Computed values

Calculations on the point defect Si_{Zr} in baddeleyite (zirconium oxide) (net spin moment: 1 μB for charge +1, 0 μB for charge 0, metastable defect configuration for charge 0) with r2SCAN (remark: it has rearranged away from the named sites; the host also self-traps holes; from an extrapolated curve; such barriers missed their lab check, and real ones can be far lower) yield a hole capture barrier Eb (classical, CCD, initial charge state q = 0) of 0.12 eV and a non-radiative hole-capture barrier by Marcus theory, starting from charge state 0 of 0.15 eV.
Calculations on the point defect S_{O} in monoclinic hafnium dioxide [P2₁/c] (at the O site with 3 Hf neighbors (average distance 2.08 Å), spin moment 0 μB in the 0 charge state and 1 μB in the -1 charge state) with HISS (remark: from an extrapolated curve; such values missed their lab check) yield a Franck–Condon relaxation energy in charge state -1 after a vertical transition from charge state 0 of 0.80 eV and an electron–phonon coupling strength (Huang–Rhys factor) in charge state -1, from the geometry of charge state 0 of 22.
Calculations on the gas-phase dissociative electron attachment e⁻ + TeEt2 → TeEt + C2H5⁻ with ωB97M-V//ωB97X-D3(BJ) (remark: not checked against measurements) yield a thermodynamic energy threshold E_thr at 0 K of 2.35 eV.
With r2SCAN, we obtain for an O atom (bonded to 2 In and 2 Zn; 3.29 Å from the defect) at an O vacancy (charge 0; the missing O was bonded to 1 Ga and 2 Zn; nearest metals Ga at 1.6 Å, Zn at 1.7 Å, Zn at 1.8 Å, In at 3.0 Å and Ga at 3.4 Å) in amorphous InGaZnO_x (In/Ga/Zn molar ratio 5/1/3) (remark: such values missed their lab check; a learned potential made the glass) a ¹⁷O quadrupole coupling C_Q (eQV_zz/h) of -1.60 MHz and a quadrupolar asymmetry of 0.63.
Calculations on an F atom (bonded to W; one of 4 alike) of intact adsorbed WF6 on half-monolayer (2×1) phase of O in triply coordinated sites on Mo(110) (areal coverage of 0.89 per square nanometer) with r2SCAN+rVV10 yield an internuclear distance of the fluorine-tungsten bond of 1.87 angstrom and a height z (z = 0 at the top heavy atom of the adsorbate-free surface) of 2.2 angstrom.
Calculations on Al on W's site in amorphous WN (mean over sites) with r2SCAN (remark: not checked against measurements; a learned potential made the glass) yield an E_sub with μ_Al and μ_W set to the bulk elements of -0.72 eV.
Calculations on hydrogen atoms inserted at random interstitial positions in copper [Fm3̄m] (concentration of 5.8 per 100 host sites) with LDA on PBEsol geometries yield a density of states at the Fermi level of 0.28 states/(eV atom).
Calculations on the reaction Al(CH3)2BrCl* → Al(CH3)2Br* + Cl* on Al-terminated Al3Ti(110) with optB88-vdW//rev-vdW-DF2 (remark: this method puts whole depositions too far uphill; an adsorbate has partly split) yield a reaction energy with each species adsorbed separately of 0.18 eV.
With r2SCAN+rVV10, we obtain for the 8-formula-unit anatase TiO₂ supercell with 1 Zr substituted for Ti (film orientation: (001), biaxial strain: 0%, SG: P4̄2m) (remark: not checked against measurements) an effective co-ordination number of zirconium of 5.9, a maximum Zr displacement from the ideal position of 0.00 angstrom and a maximum O displacement from the ideal position of 0.12 angstrom.
With r2SCAN+rVV10//rev-vdW-DF2, we obtain for the reaction H2* → 2 H* on Ru(0001) precovered with 2.5 acac per nm² (1.59 nm² cell, acac: acetylacetonate) (remark: not checked against measurements) a reaction energy with each species adsorbed separately of -0.73 eV.
With r2SCAN ΔSCF on r2SCAN+rVV10 geometries, we obtain for a surface Al atom (bonded to 3 O, and to Cl of the adsorbate; 0.6 Å above the adsorbate-free surface's top heavy atom) beside reacted HCl (split into Cl (on Al) and H (on O)) on clean (0001)-oriented α-Al₂O₃ surface (areal coverage of 0.73 per square nanometer) (remark: its lab check passed, but had no case like this; other products may be lower) an Al 2p3/2 relative binding energy (substrate line set to zero) of 0.01 eV, an initial-state term of ΔEB(Al 2p3/2) relative to the substrate line of -0.37 eV and an Al 2p3/2 XPS shift due to final-state effects, measured from the substrate's own peak of 0.38 eV.
Calculations on the gas-phase reaction C2H6 → C2H5 + H with CCSD(T)//PBE0-D3(BJ) (remark: not checked against measurements) yield an enthalpy change for the reaction at 298 K of 421.8 kJ/mol.
With r2SCAN+rVV10, we obtain for the reaction Mo(CO)6 → Mo(CO)5* + CO* at a full inhibitor layer of butylamine (bound by BuNH2 → C4H10N* + ½ H2; 6.1 per nm²), less one molecule per cell, on bare W(110) slab (in-plane cell area 1.48 nm²) (remark: the inhibitors move aside, over an unknown barrier) a dTS(Mo–C), reacting atoms of 3.32 angstrom, a dTS(Mo–W), reacting atoms of 3.11 angstrom and a dTS(C–W), reacting atoms of 2.01 angstrom.
With r2SCAN+rVV10, we obtain for the reaction NH3(g) → NH2* + H* (dissociative adsorption) at the two atoms of one dimer (bare Ge and bare Ge) on otherwise H-terminated Ge(001)-(2×1) (in-plane supercell area 2.56 nm²) a ZPE shift of the forward reaction barrier, from the adsorbed state of -0.20 eV, a ZPE contribution to the saddle-point energy relative to the separated reactants of -0.08 eV, a ZPE correction to the adsorption energy of the unreacted adsorbed state of 0.12 eV and a ΔZPE of reaction (separated reactants → product) of -0.04 eV.
With PBE0-D3(BJ), we obtain for gaseous Ti(C5Me5)H(OMe)2 a dipole moment of 2.50 D, a highest occupied molecular orbital eigenvalue, ε_HOMO of -6.27 eV, a calculated ε_LUMO − ε_HOMO of 5.62 eV, an E_ZPE of 822.8 kJ/mol, a S⦵(298 K) of 619 J/(mol K) and a calculated harmonic wavenumber of the strongest IR absorption band of 1214 1/cm.
Calculations on the reaction O-H* + Ru(tmm)(CO)3 → O-Ru(CO)3(tmm·H)* (Ru(tmm)(CO)3 = tricarbonyl(trimethylenemethane)ruthenium) at a full inhibitor layer of acetylacetone (enol) (bound by Hacac + OH* → C5H7O2* + H2O; 3.1 per nm²), less one molecule per cell, on amorphous Ta₂O₅ with 4.7 OH/nm² (1.27 nm² periodic slab, gas held at 10 Pa) with transition-state theory on ωB97M-V//r2SCAN+rVV10 (remark: not checked against measurements; one patch of a glass that a learned potential made; the product can fall back, so it assumes a further step that takes 1 s; the slab has a lower form; with estimated vibrations) yield a log10 of the net rate per site in s⁻¹ at 150 °C, ignoring competing reactions of -5.4, a log10 of the net rate per site in s⁻¹ at 250 °C, ignoring competing reactions of -7.1 and a log10 of the net rate per site in s⁻¹ at 350 °C, ignoring competing reactions of -8.3.
Calculations on the aqueous oxidation of the Ge-Ge bond of GeH2F-GeH3 (a cluster model of germanium) by peracetic acid (3 further explicit waters, etchant at 1 mol/L, multistep oxidation) with r2SCAN-D4/SMD//B3LYP-D4 (remark: this method missed its lab check; in ωB97M-V/SMD it lies below a neighboring minimum, so is no barrier from that side) yield a G(TS1) − ΣG(isolated reactants) at 25 °C (Ge–O bond formation and 2 H transfers) of 41.9 kJ/mol.
With HSE06 on r2SCAN geometries, we obtain for an O atom (bonded to 1 In and 3 Zn; 3.50 Å from the defect) at an O vacancy (charge 0; the missing O was bonded to 2 In and 2 Zn; nearest metals Zn at 1.6 Å, In at 2.0 Å, Zn at 2.2 Å, In at 2.6 Å and Zn at 2.7 Å) in amorphous In-Zn-O with In:Zn = 1:3 (remark: such values missed their lab check; a learned potential made the glass; it may ionize in a larger cell) a ¹⁷O quadrupole coupling C_Q (eQV_zz/h) of -2.70 MHz.
Calculations on an O atom (bonded to 2 In and 1 Ga; 3.28 Å from the defect) at an O vacancy (charge +2; the missing O was bonded to 1 In, 1 Ga and 1 Zn; nearest metals In at 1.9 Å, Zn at 2.0 Å, Ga at 2.5 Å, Ga at 3.1 Å and Ga at 3.3 Å) in a-InGaZnO₄ model prepared by cooling at 270 K/ps with r2SCAN (remark: such values missed their lab check; a learned potential made the glass) yield a ¹⁷O quadrupole coupling C_Q (eQV_zz/h) of -4.67 MHz and a quadrupolar asymmetry of 0.88.
With r2SCAN+rVV10, we obtain for 50 cation% Zr-substituted m-phase HfO₂ (P21/c) with sequential dopant filling of contiguous cation layers stacked along the a direction of the polar phase (unstrained Hf₁₆Zr₁₆O₆₄ supercell) (remark: not checked against measurements) a ΔE relative to the polar Pca2_1 phase of -39.0 meV per formula unit.
Calculations on polar orthorhombic (Pca21) Hf0.5Zr0.5O2 with La on 6.25% of the cation sites and compensating vacancies on 1.56% of the O sites ((111) film at +3% biaxial strain, one quasi-random Hf15Zr15La2O63 cell) with r2SCAN+rVV10 yield a theoretical density of 7.844 g cm⁻³ and an effective polar optical phonon frequency of 226 1/cm.
Calculations on a 5-atom Al cluster on Ta(110) (unreacted with the surface) with r2SCAN+rVV10 (remark: this method missed its lab check) yield an energy of the heaped or upright form less the flat-lying form of 0.49 eV.
With HSE06-D3(BJ)//r2SCAN+rVV10, we obtain for the reaction O-H* + Ru(cymene)(chd) → O-Ru(cymene)(chd·H)* (Ru(cymene)(chd) = (1,3-cyclohexadiene)(p-cymene)ruthenium) on amorphous TiO2 with 4.1 OH per nm² (1.46 nm² cell) (remark: r2SCAN+rVV10 missed its lab check on barriers; a lower path may exist; one patch of a glass that a learned potential made) an activation barrier from the adsorbed state of 0.49 eV and a ΔE‡ relative to the separated reactants of -1.07 eV.
With rev-vdW-DF2, we obtain for the reaction CH* → C* + H* on Si-terminated tetragonal MoSi2(112) (remark: the surface itself rearranges) a C-H separation at the saddle point for the dissociating bond of 1.83 angstrom, a TS imaginary mode frequency with a frozen slab (absolute value) of 877 1/cm, a Q_ads^TS (Bader, net) of -2.12 e and a zero-point energy correction to the forward activation energy of -0.16 eV.